When ordered Ta3Te1.5S0.5 (space group Amm2, No. 38) (-3% uniaxial strain along [010], other dimensions held) is calculated with r2SCAN+D3(BJ), the nearest-neighbor distance averaged over all atoms is 2.711 angstrom, the shortest center-to-vertex distance in the S coordination polyhedron is 2.532 angstrom and the maximum distance from S to its first-shell neighbors is 2.597 angstrom.